Computed values

AlGa₃SeTe₂S₃ (Cm) by DFT-PBEsol => volume per atom 25.2 Å³/atom
InAlO₂ (I4mm) by MACE-MPA-0 (machine-learned potential) (remark: without LO-TO splitting) => highest phonon wavenumber at q = 0 (without LO–TO splitting) 545 cm⁻¹